Calculated properties

[hybrid DFT (HSE06)] tetragonal Rb2RuClBr5 [I4mm]: cell volume per atom = 33 Å3/atom
[DFT (r2SCAN)] trigonal ordered Ga0.75Al0.25Sb [P3m1]: cell volume per atom = 29 Å3/atom
[DFT (r2SCAN)] orthorhombic TaCuIrAl [Pmmm]: cell volume per atom = 15 Å3/atom
[hybrid DFT (HSE06)] tetragonal Hf3NbN4 [I4/mmm]: cell volume per atom = 11 Å3/atom